DFT results

SiO2(101) (α-cristobalite, single SiOH: 4.9 nm⁻²), O atom (in C6H20HfN3O3Sn; bonded to H and Hf; one of 2 alike) of the adsorbed product of the step Hf-O-H* + Sn(NMe2)4 → Hf-O-Sn(NMe2)3* + HNMe2 (earlier: HfCl4 binds at O-H and loses Cl as HCl, then H2O replaces the grafted group's Cl with OH, releasing HCl (three times)), coverage = 0.61/nm2 / HSE06 ΔSCF on r2SCAN+rVV10 geometries (remark: its lab check passed, but had no case like this; the product may have lower forms) / O 1s XPS peak position on a binding-energy scale zeroed at the adsorbate-free surface's vacuum level and calibrated with one measured line: 537.38 eV / ΔBE(O 1s) vs. the substrate peak: -0.57 eV